First-principles data

When a Ga dopant on a Hf site adjacent to a Si dopant on a Hf site in HfZrO4 (space group Pc, monoclinic) (polar orthorhombic phase, Hf and Zr in alternate (001) planes, charge 0, spin 1/2, about C1 symmetry) is calculated with PBEsol on HSE06 geometries (remark: a lower, rearranged state exists), the total spin population on the Ga atoms is 0.00 electrons, the total spin population on the Hf atoms is 0.00 electrons, the total spin population on the O atoms is 1.01 electrons, the total spin population on the Si atoms is -0.01 electrons and the total spin population on the Zr atoms is -0.01 electrons.
We ran r2SCAN on HSE06 geometries on a Mn dopant on a Ga site adjacent to a Zn dopant on a Ga site in hexagonal GaN (charge -1, spin 2, about Cs symmetry) and found that its total spin population on the Ga atoms is 0.12 electrons, its total spin population on the Mn atoms is 3.73 electrons, its total spin population on the N atoms is 0.15 electrons and its total spin population on the Zn atoms is 0.00 electrons.
We ran PBEsol on HSE06 geometries on In on Ga's site next to S on O's site in β-Ga2O3 (space group C2/m) (charge +1, spin 1/2, on the O site with 3 Ga at a mean 1.91 Å and the Ga site with 6 O at a mean 2.00 Å, about C1 symmetry) (remark: this charge is never the stable one) and found that its total spin population on the Ga atoms is 0.01 electrons, its total spin population on the In atoms is 0.04 electrons, its total spin population on the O atoms is 0.53 electrons and its total spin population on the S atoms is 0.42 electrons.
We ran DD-PBE0 on HSE06 geometries on a Si dopant on a Ga site adjacent to interstitial H in zinc-blende GaP (space group F-43m, cubic) (charge +1, spin 1/2, about C3v symmetry) (remark: this charge is never the stable one) and found that its total spin population on the Ga atoms is 0.11 electrons, its total spin population on the H atoms is 0.15 electrons, its total spin population on the P atoms is 0.54 electrons and its total spin population on the Si atoms is 0.21 electrons.